Formula & Symmetry & System & Method & Result & expt. \\
\hline
AgAlSSe & I212121 & P substituting for Se, 1 in 8 & r2SCAN & cell parameter a 5.779 Å; unit-cell edge length b 5.902 Å; cell length c 10.64 Å; average of the 4 shortest interatomic distances from the doping site 2.386 Å; volume change per atom -0.599 % & - \\
Ga3AlAs4 & P3m1 & neutral As-on-Ga antisite (site 2 of 6), 48-atom cell & HSE06 & calculated largest E$_g$ near the Fermi energy 0.474 eV; calculated HOMO-LUMO gap 0.474 eV & Ga0.75Al0.25As (alloy, F-43m): band gap 1.81 eV (film, 300 K, direct, reflectivity) \\